PPt5V in P4/mmm | r2SCAN | average Bader charge of V 1.42 e | average Bader charge of Pt -0.35 e | average Bader charge of P 0.31 e
TaNb5W2 in I4/mmm | r2SCAN | average Bader charge of Ta -0.15 e | average Bader charge of Nb 0.33 e | average Bader charge of W -0.76 e